Calculated properties

With PBEsol + Landauer transport, we obtain for interstitial O atom at the boundary between fcc Ir grains meeting on (1 -4 1)/(-11 -4 5), asymmetric Σ27, 35.4° (MLIP stability rank 2/123 (rank 1 most stable), solute coverage 1.06 atoms/nm²) (remark: the same calculation in r2SCAN missed its lab check on pure metals' clean boundaries; the solute changed the boundary's structure) an added area-specific resistance vs. the undoped boundary of 0.016 fΩ m², a specific resistance of 0.627 fΩ m², an average reflection probability R for electrons incident from the (1 -4 1) grain of 56.6 %, an average reflection probability R for electrons incident from the (-11 -4 5) grain of 55.9 % and a Landauer conductance per unit area of 0.8976 ×10¹⁵ S/m².